compound	space group	case	functional	remark	result
Ru(chd)(CO)3 adsorbed on Ru(0001) precovered with 3.8 NH per nm²	-	1.59 nm² cell, chd: 1,3-cyclohexadiene	optB88-vdW//rev-vdW-DF2	the same calculation in rev-vdW-DF2 missed its lab check on clean surfaces	adsorption energy (negative values indicate binding) -3.00 eV; coverage-induced change in adsorption energy from the clean surface (positive if weaker) 0.45 eV
O-site N dopant in amorphous InGaZnO (In/Ga/Zn = 5/1/6)	-	site: O, original bonds: In 1.99/2.19/2.20/2.24 Å, Fermi level: CBM, reference states: ½N2 and ½O2	HSE06	a learned potential made the glass; not checked against measurements, and a related check on crystals missed; one site in one model	energy required to form the defect in charge state +1 5.38 eV; energy required to form the defect in charge state -1 3.40 eV
methylated amorphous SiO2 with 2.8 Si-CH3/nm² and 1.4 OH/nm² (model of SiOCH)	-	reaction OH* + pyrrole → NC4H4* + H2O, 1.45 nm² surface unit cell	HSE06-D3(BJ)//r²SCAN+rVV10	r2SCAN+rVV10 missed its lab check on barriers; one patch of a glass that a learned potential made; the slab may have a lower form	activation barrier from the adsorbed state 2.08 eV; ΔETS (vs. separated reactants) 1.33 eV
bare GaN(10-10)	-	O atom (bonded to H and C; donating an H bond to N) of intact adsorbed acetic acid, coverage 1.01 per nm²	PBEsol ΔSCF on r²SCAN+rVV10 geometries	not checked against measurements; at best metastable, as a reacted form is lower	O 1s core-level shift with respect to the O atom bound to H and C in gaseous AcOH -3.63 eV
the gas-phase dissociation Ta(O)Me3 → Ta(O)Me2 + CH3	-	-	CCSD(T)//ωB97X-D3(BJ)	not checked against measurements	bond dissociation energy (BDE) at 0 K 3.47 eV
product complex for WF6 + Si(NH2)4 → W(NH2)F5 + SiF(NH2)3 in the gas phase	-	singlet; second reactant: a molecular model of an amino group; surface modeled: silicon nitride	PW6B95-D3(BJ)//ωB97X-D3(BJ)	not checked against measurements	H(298 K) − ΣH(free reactants, 298 K) -87.6 kJ mol⁻¹
diffusion of the pair of substitutional Al and a vacancy on Ti sites along the Σ5 (310)[001] symmetric tilt grain boundary in rock-salt TiN	-	-	RPBE	not checked against measurements	migration energy along [001] 2.82 eV; migration energy along [1-30] 2.46 eV; minimum migration barrier over directions, relative to the bulk value -1.02 eV; migration barrier in the easiest direction minus the bulk's, plus the segregation energy -1.20 eV
gas-phase dissociative electron attachment e⁻ + AsH2(OMe) → AsH(OMe) + H⁻	-	-	ωB97M-V//ωB97X-D3(BJ)	not checked against measurements	0 K thermochemical limit for the reaction 2.18 eV
5-layer stack of BN in Ab Bc Ab Bc Ab stacking	-	site letters run upward through the stack, cations lowercase and anions uppercase	r²SCAN+rVV10	-	out-of-plane distance between the interfacial atomic planes of layers 1 and 2 from the bottom 3.276 angstrom; out-of-plane distance between the interfacial atomic planes of layers 2 and 3 from the bottom 3.261 angstrom; out-of-plane distance between the interfacial atomic planes of layers 3 and 4 from the bottom 3.261 angstrom; out-of-plane distance between the interfacial atomic planes of layers 4 and 5 from the bottom 3.276 angstrom
cubic aluminum arsenide AlAs	F-43m, no. 216	S substituting for As at the (110) antiphase boundary, after a lateral shift from the ideal structure, charge state +1	PBEsol on r²SCAN geometries	not checked against measurements; the reference site may not be converged	segregation energy at the site closest to the fault plane (negative = bound) 0.501 eV; E_seg at the most stable site near the fault, negative for binding -0.115 eV
gas-phase reaction GeCl3(NH2) → GeCl3 + NH2	-	-	a collision-limit estimate on ωB97M(2)//PBE0-D3(BJ)	not checked against measurements	maximum possible log10 k∞ at 200 °C, k∞ in s⁻¹ -21.5; maximum possible log10 k∞ at 300 °C, k∞ in s⁻¹ -14.6; maximum possible log10 k∞ at 400 °C, k∞ in s⁻¹ -9.8
monoclinic HfO2	-	defect pair of a substitutional lanthanum impurity at the hafnium site and an oxygen vacancy defect, charge 0, spin 1/2, on the O site with 3 Hf at a mean 2.08 Å, about C1 symmetry, nucleus: O with 4 Hf at 2.15 to 2.29 Å, 2.17 Å from the atom with the most spin	r²SCAN on HSE06 geometries	-	nuclear quadrupole coupling constant of ¹⁷O 0.59 MHz; Voronoi spin population of the atom 0.085 electrons